With HSE06 on r2SCAN geometries, we obtain for an O atom (bonded to 1 In, 1 Ga and 2 Zn; 3.78 Å from the defect) at interstitial H (charge +1; as a hydroxyl; nearest metals Ga at 2.3 Å, In at 2.6 Å, Ga at 2.6 Å, Zn at 2.7 Å and Ga at 2.9 Å) in non-crystalline InGaZnO$_{4}$ (remark: such values missed their lab check; a learned potential made the glass) a C_Q(¹⁷O) of -2.98 MHz.